Simulation summary

Task: estimate the DFT-r2SCAN result for Hg₂SnSiAs₄ in I4̄ ((001) biaxial strain, ε∥ = +2%, ε⊥ = 0).
Answer: strain energy Es 8.346 meV per atom and ⟨σ∥⟩ (tension positive) 2.421 GPa